Calculated properties

| compound | space group | case | functional | remark | result |
|---|---|---|---|---|---|
| zircon-type hafnium silicate | - | F-for-O substitution complexed with an Al-for-Si substitution, charge +1, spin 1/2, about C1 symmetry, nucleus: O with 1 Si at 1.63 Å and 2 Hf at 2.11 to 2.31 Å, 2.76 Å from the atom with the most spin | r²SCAN on HSE06 geometries | - | nuclear quadrupole coupling constant of ¹⁷O 2.56 MHz; spin-up minus spin-down electron count in the atom's Voronoi cell 0.044 electrons |
| zircon-type ZrSiO4 | - | La-for-Zr substitution complexed with a La-for-Zr substitution, charge -1, spin 1/2, about Cs symmetry, nucleus: O with 1 Si at 1.60 Å and 2 La at 2.32 to 2.38 Å, 2.9 Å from the atom with the most spin | r²SCAN on HSE06 geometries | - | nuclear quadrupole coupling constant of ¹⁷O 2.43 MHz; spin-up minus spin-down electron count in the atom's Voronoi cell 0.136 electrons |
| ordered Hf0.5Zr0.5O2 | Pc | vacancy on the O sublattice complexed with a Ta-for-Hf substitution, polar orthorhombic phase, Hf and Zr in alternate (001) planes, charge -2, spin 1/2, on the O site with 1 Hf and 2 Zr at a mean 2.11 Å, about C1 symmetry, nucleus: O with 1 Hf at 2.05 Å, 1 Ta at 2.12 Å and 1 Zr at 2.15 Å, 2.12 Å from the atom with the most spin | PBEsol on HSE06 geometries | the sign means little, as η is near 1 | nuclear quadrupole coupling constant of ¹⁷O -1.88 MHz |
| rutile titanium dioxide | - | Co-for-Ti substitution, charge -1, spin 2, about D2h symmetry, nucleus: O with 3 Ti at 1.94 to 1.99 Å, 4.5 Å from the atom with the most spin, mean of 2 alike | r²SCAN on HSE06 geometries | the ground state is unsure; the sign means little, as η is near 1 | nuclear quadrupole coupling constant of ¹⁷O 1.40 MHz |
| ferroelectric orthorhombic hafnium oxide | - | Y-for-Hf substitution complexed with a C-for-O substitution, charge 0, spin 1/2, on the O site with 4 Hf at a mean 2.18 Å, about C1 symmetry, nucleus: O with 3 Hf at 2.04 to 2.14 Å, 2.68 Å from the atom with the most spin | r²SCAN on HSE06 geometries | the electron may be partly the host's own | nuclear quadrupole coupling constant of ¹⁷O 1.48 MHz; spin-up minus spin-down electron count in the atom's Voronoi cell 0.039 electrons |
| α-quartz silica | P3221 | Li interstitial complexed with a Sn-for-Si substitution, charge 0, spin 1/2, about C1 symmetry, nucleus: O with 1 Si at 1.60 Å, 1 Li at 1.86 Å and 1 Sn at 2.07 Å, 2.07 Å from the atom with the most spin | r²SCAN on HSE06 geometries | - | nuclear quadrupole coupling constant of ¹⁷O -4.48 MHz; spin-up minus spin-down electron count in the atom's Voronoi cell 0.006 electrons |
| α-alumina | R-3c | vacancy on the O sublattice complexed with an Y-for-Al substitution, charge -1, spin 1/2, about C1 symmetry, nucleus: O with 3 Al at 1.80 to 1.92 Å and 1 Y at 2.27 Å, 2.27 Å from the atom with the most spin | r²SCAN on HSE06 geometries | - | nuclear quadrupole coupling constant of ¹⁷O 2.81 MHz; spin-up minus spin-down electron count in the atom's Voronoi cell 0.042 electrons |
| monoclinic zirconia | - | H interstitial complexed with an Al-for-Zr substitution, charge +1, spin 1/2, about C1 symmetry, nucleus: O with 1 Al at 1.98 Å and 3 Zr at 2.22 to 2.70 Å, 2.47 Å from the atom with the most spin | r²SCAN on HSE06 geometries | a lower, rearranged state exists; the sign means little, as η is near 1 | nuclear quadrupole coupling constant of ¹⁷O -2.24 MHz |
| wurtzite zinc oxide | - | Ir-for-Zn substitution, charge +2, spin 1/2, about Cs symmetry, nucleus: O with 1 Ir at 1.92 Å and 3 Zn at 2.03 to 2.11 Å, 1.92 Å from the atom with the most spin | r²SCAN on HSE06 geometries | sensitive to the k-mesh | nuclear quadrupole coupling constant of ¹⁷O 5.20 MHz; spin-up minus spin-down electron count in the atom's Voronoi cell 0.085 electrons |
| β-gallium oxide | - | Zr-for-Ga substitution complexed with a Zn-for-Ga substitution, charge +1, spin 1/2, on the Ga site with 4 O at a mean 1.84 Å and the Ga site with 6 O at a mean 2.00 Å, about C1 symmetry, nucleus: O with 2 Ga at 1.90 to 2.02 Å and 1 Zn at 1.98 Å, with the most spin | r²SCAN on HSE06 geometries | - | nuclear quadrupole coupling constant of ¹⁷O -7.18 MHz; spin-up minus spin-down electron count in the atom's Voronoi cell 0.603 electrons |
| rock salt magnesium oxide | - | Na-for-Mg substitution complexed with a N-for-O substitution, charge +1, spin 1/2, about Cs symmetry, nucleus: O with 1 N at 1.46 Å and 4 Mg at 2.01 to 2.26 Å, 1.46 Å from the atom with the most spin | r²SCAN on HSE06 geometries | this charge is never the stable one | nuclear quadrupole coupling constant of ¹⁷O -13.4 MHz; spin-up minus spin-down electron count in the atom's Voronoi cell 0.109 electrons |
| rutile germanium dioxide | - | vacancy on the O sublattice complexed with a vacancy on the O sublattice, charge +1, spin 1/2, about C2h symmetry, nucleus: O with 3 Ge at 1.87 to 1.88 Å, 4.36 Å from the atom with the most spin, mean of 4 alike | r²SCAN on HSE06 geometries | - | nuclear quadrupole coupling constant of ¹⁷O 7.74 MHz; spin-up minus spin-down electron count in the atom's Voronoi cell 0.004 electrons |